Computed values

Formula  Space group  Functional  Remark  Energy of formation [eV/atom]
Na2MoOF5  I4mm  r2SCAN  -  -2.72
Al4BNP4  R3m  PBEsol+D3(BJ)  doubtful: it includes the strain energy of another functional's geometry  -0.40
Hg2Cd3S2Te3  R3m  LDA  doubtful: it includes the strain energy of another functional's geometry  -0.31
MgScNO  P4/mmm  r2SCAN  -  -2.54